Computed values

compound	symmetry	case	method	result
SbSCl	Pnma	-	HSE06+D3	energy of formation -0.62 eV/atom
BeCN2	I-4m2	-	a calculation of effective masses (r2SCAN on HSE06's structure, without spin-orbit coupling)	hole mass in the lightest direction 0.46 mₑ; hole mass in the heaviest direction 1.34 mₑ; holes' distance to the next band at their edge 0.00 eV; least vertical distance from the electrons' band to the next, near its edge, in r2SCAN 1.97 eV; holes' least distance to the next band, among the states near their edge 0.00 eV
Pb(HCO2)2	Imm2	start: r²SCAN	G0W0@r2SCAN	least direct gap by G0W0 from r2SCAN 6.56 eV; excess of the least direct gap over the band gap by G0W0 from r2SCAN 0.37 eV
BiAs	Fm-3m	-	r2SCAN+rVV10	net moment 0.00 μB/atom
SrZn4Al	Cmmm	compare: mixture	DFT-LDA	calculated band gap in LDA 0.00 eV
Ba3SnO3Te	P6_3mc	-	r²SCAN	density 5.33 g/cm³; energy above competing phases 88 meV/atom; cohesive energy 4.82 eV/atom
NaAs3O4Cl2	P1	-	HSE	calculated least direct gap 3.72 eV
Cs2TiW3O12	Cm	-	r2SCAN, on the structure from HSE06, of the electrons alone, at long wavelengths	refractive index in r2SCAN 2.179; birefringence in r2SCAN 0.145
TiMoB4	P6/mmm	-	r²SCAN	density 6.03 g/cm³; energy above competing phases 71 meV/atom; cohesive energy 6.56 eV/atom; states at Fermi level 0.36 per eV per atom
CsY3Zn4Se2	R-3m	-	r²SCAN	energy of formation -1.04 eV/atom
Li2AlCl5	P-1	-	r2SCAN, of the electrons alone, at long wavelengths	birefringence 0.003; refractive index 1.642
IrI2Cl	C2/m	-	r2SCAN+rVV10	density 6.53 g/cm³; energy above competing phases 25 meV/atom; cohesive energy 3.32 eV/atom